Calculated properties

NiFe (C2/m) by DFT-PBEsol => electronic DOS in a window of about ±0.2 eV centered on the Fermi energy 0.934 states/eV per atom, average band velocity magnitude at E_F 2.651 10⁵ m/s, DOS spin polarization near E_F -55.29 %, max. atomic spin moment m_s 2.506 μB [observed: Fe0.5Ni0.5 (alloy, Fm-3m): ordered moment = 2.54 μB (single crystal, for Fe, 300 K, disordered, neutron scattering)]
tetragonal FeTe, two-dimensional structure, 4 layers by PBE+D2 => electronic DOS in a window of about ±0.2 eV centered on the Fermi energy 0.704 states/eV per atom, DOS spin polarization near E_F 25.85 %, max. atomic spin moment m_s 2.200 μB
ScCd3(0001) surface (P63/mmc), 9.6 Å film by DFT (r2SCAN) (remark: doubtful) => electronic DOS in a window of about ±0.2 eV centered on the Fermi energy 0.605 states/eV per atom
Co2C(001) surface (Pnnm), 7.1 Å film by DFT-PBE => electronic DOS in a window of about ±0.2 eV centered on the Fermi energy 1.435 states/eV per atom
ZrTiSi4(110) surface (C2/m), 10.5 Å film by DFT-PBEsol => electronic DOS in a window of about ±0.2 eV centered on the Fermi energy 0.411 states/eV per atom
HfZr2N3 (I4/mmm) by DFT (LDA) => electronic DOS in a window of about ±0.2 eV centered on the Fermi energy 0.318 states/eV per atom
SnGe5 (P3m1) by PBE+D3 => electronic DOS in a window of about ±0.2 eV centered on the Fermi energy 0.065 states/eV per atom
AgCuIn4 (I422) by DFT (r2SCAN) => electronic DOS in a window of about ±0.2 eV centered on the Fermi energy 0.372 states/eV per atom